DFT results

Task: estimate the r²SCAN result for the (121) surface of Ba2ScGaO5 in Imma (ending in O over 2 Ba, from the bulk band edges).
Answer: EA 0.76 eV

Q: What does r²SCAN give for the (11-20) surface of yttrium cyanamide (Y2(CN2)3) in R-3c (CN4 termination above 2 C, from the bulk band edges)?
A: The EA is 2.60 eV.

Q: What does HSE06 give for the (1 0 0) surface of Cu4P3Se4 in P-1 (Cu termination above P, from the bulk band edges)?
A: The EA is 4.01 eV.

Task: estimate the HSE06 result for the (1-10) surface of Cs2Al2O(PO4)2 in P-1 (ending in O over Cs and P, from the bulk band edges).
Answer: EA 1.20 eV

Q: What does r²SCAN give for the (10-10) surface of Al7S10 in R32 (S (out of Al3S) termination above half a plane of S, Al (out of AlS), AlS2, S, S (out of AlS), half a plane of S, 3 Al (out of Al3S) and S, from the bulk band edges)?
A: The EA is 3.57 eV.

Q: What does HSE06 give for the (1 1 1) surface of cubic dysprosium sesquioxide (3 O termination above 3 O and 3 O, from the bulk band edges) (remark: 4f levels left out)?
A: The EA is 1.42 eV.

Task: estimate the HSE06 result for the (10-10) surface of Ba2CrNbO6 in P63/mmc (half a plane of O termination above Ba3Nb2O2, from the bulk band edges).
Answer: EA 2.87 eV

Task: estimate the r²SCAN result for the (10-11) surface of Ba2(NO3)(OH)3 in P-62m (half a plane of OH termination above Ba, from the bulk band edges).
Answer: EA 1.93 eV

Q: What does r²SCAN give for the (0 1 0) surface of La5Si2BO13 in Pm (half a plane of La termination above 2 O, from the bulk band edges)?
A: The EA is -0.39 eV.

Task: estimate the r²SCAN result for the (100) surface of LaIrO3 in Pnma (ending in 2 O over La, from the bulk band edges).
Answer: EA 2.76 eV

Q: What does HSE06 give for the (210) surface of CoSbS in P213 (ending in Co over Sb2S2, from the bulk band edges)?
A: The EA is 4.04 eV.

Task: estimate the HSE06 result for the (0 0 1) surface of Cs2DyCl5 in Pnma (Cs termination above Cl and 2 Cl, from the bulk band edges) (remark: 4f levels left out).
Answer: EA 1.00 eV

Task: estimate the HSE06 result for the (10-110) surface of Ba2CaB6O12 in R-3c (O termination above O and O, from the bulk band edges).
Answer: EA 0.86 eV

Q: What does HSE06 give for the (100) surface of TlNdP2S7 in P21/c (ending in Tl over 2 S, from the bulk band edges) (remark: 4f levels left out)?
A: The EA is 3.07 eV.

Q: What does HSE06 give for the (1 1 0) surface of La3NbO7 in Cmcm (half a plane of O termination above 3 O, from the bulk band edges)?
A: The EA is 2.58 eV.

Task: estimate the HSE06 result for the (10-10) surface of NaSm3SiS7 in P63 (S termination above S and Sm, from the bulk band edges) (remark: 4f levels left out).
Answer: EA 3.58 eV

Q: What does r²SCAN+rVV10 give for the (0 1 0) surface of BaAu2GeSe4 in I222 (2 Se termination above BaAu2Ge, from the bulk band edges)?
A: The EA is 4.52 eV.

Q: What does r²SCAN+rVV10 give for the (01-1) surface of AgBSe2 in P-1 (ending in Se over Ag, from the bulk band edges)?
A: The EA is 4.03 eV.

Q: What does HSE06 give for the (0001) surface of Ca9Sn3O2 in P-3m1 (Ca3Sn termination above O, Ca3Sn and O, from the bulk band edges)?
A: The EA is 3.30 eV.

Task: estimate the HSE06 result for the (1 3 0) surface of Cs2SiAs2 in Ibam (Cs termination above As and CsAs, from the bulk band edges).
Answer: EA 0.27 eV

Q: What does HSE06 give for the (100) surface of C5H5CoN5O3 in P-1 (ending in half a plane of H over half a plane of N, C, H, C, half a plane of C, H, C, N, O, C, half a plane of N, half a plane of H and N, from the bulk band edges)?
A: The EA is 3.48 eV.

Task: estimate the HSE06 result for the (1 0 0) surface of Te3SeO8 in P-1 (O termination above O and Te, from the bulk band edges).
Answer: EA 3.10 eV

Task: estimate the HSE06 result for the (21-34) surface of Lu3AlO6 in R-3 (ending in LuO over LuO2, from the bulk band edges).
Answer: EA 0.20 eV

Task: estimate the HSE06 result for the (0 1 0) surface of ordered Sn0.5Ge0.5Te in Pm (half a plane of SnTe termination above GeTe, from the bulk band edges).
Answer: EA 3.92 eV

Task: estimate the r²SCAN+U result for the (1 0 0) surface of CaNiP2O7 in P-1 (O termination above O and O, from the bulk band edges).
Answer: EA 3.14 eV

Task: estimate the HSE06 result for the (1 1 -1) surface of Rb4Fe2O5 in C2/c (RbO termination above Rb, from the bulk band edges).
Answer: EA -0.03 eV

Q: What does HSE06 give for the (1 0 -1) surface of MgGe(PO4)2 in C2/m (O termination above 3 O, from the bulk band edges)?
A: The EA is 4.19 eV.

Task: estimate the HSE06 result for the (0 1 0) surface of K3Zr(SO4)F5·H2O in P21/c (O (out of SO2) termination above H, O, SO (out of SO2), H, O, O, 2 K, F, K, ZrF2, F, F, F, F, ZrF2, K, F, 2 K, O, O, H and SO2, from the bulk band edges).
Answer: EA 1.23 eV

Task: estimate the HSE06 result for the (1 1 0) surface of Rb3MnH5 in I4/mcm (half a plane of Rb2H2 termination above Rb, from the bulk band edges).
Answer: EA 0.43 eV

Task: estimate the r²SCAN result for the (0 0 1) surface of Y2Zr8O19 in P-4m2 (O termination above Y, from the bulk band edges).
Answer: EA 5.09 eV

Q: What does r²SCAN+rVV10 give for the (0001) surface of Ca3Mg2Cu2Sb4 in P-3m1 (Mg termination above Sb, from the bulk band edges)?
A: The EA is 2.49 eV.

Q: What does r²SCAN give for the (2 -2 1) surface of Na4MoO2N2 in P-1 (Na (out of Na4MoO2) termination above N, Na3MoO2 (out of Na4MoO2) and N, from the bulk band edges)?
A: The EA is 1.29 eV.